Simulation summary

- SmAsTe [No. 62]: r2SCAN+rVV10 shear modulus 46.7 GPa, Young's modulus 115 GPa, negative ratio of transverse to axial strain 0.23, crystallographic density D_x 7.48 g cm⁻³, bulk modulus 70.4 GPa, Ranganathan–Ostoja-Starzewski anisotropy index 0.28
- La4Au3O4Cl [No. 38]: DFT-r2SCAN average atomic basin volume of lanthanum from Bader analysis 19.4 Å3, average atomic basin volume of gold from Bader analysis 29.7 Å3, average atomic basin volume of oxygen from Bader analysis 13.3 Å3, average atomic basin volume of chlorine from Bader analysis 28.0 Å3
- Mn2V3Te8 [No. 12]: r2SCAN+rVV10 magnitude of the Mn spin magnetic moment with spin-orbit coupling 4.04 μ_B, magnitude of the Te spin magnetic moment with spin-orbit coupling 0.16 μ_B, total spin magnetic moment with spin-orbit coupling 13.58 μB per formula unit
- Ca3CuIn3Ge2 [No. 189]: DFT-r2SCAN bulk elastic modulus 57 GPa
- NaTl2In3Cl6 [No. 12]: r2SCAN+rVV10 shifted to the HSE06 gap n(0) 2.27, optical dielectric constant 5.15, real refractive index (589 nm) 2.53, long-wavelength Δn 0.234, birefringence (λ = 589 nm) 0.520, direct absorption edge (α = 1 μm⁻¹) 2.34 eV
- Sc4Ru3Ag [R-3m]: DFT-r2SCAN Bader partial charge averaged over Sc sites 1.51 e, Bader partial charge averaged over Ru sites -1.60 e, Bader partial charge averaged over Ag sites -1.21 e
- AgInSiSe4 [No. 82]: r2SCAN+rVV10 shifted to the HSE06 gap n(0) 2.55, optical dielectric constant 6.51, real refractive index (589 nm) 2.78, long-wavelength Δn 0.054, birefringence (λ = 589 nm) 0.065, direct absorption edge (α = 1 μm⁻¹) 2.51 eV
- Yb2Co3O8 [C2]: r2SCAN+U shifted to the HSE06 gap refractive index at 589 nm nearly normal to the ab plane 2.42, n(589 nm) at 7° from the a axis 2.53, refractive index n along [010] at λ = 589 nm 2.55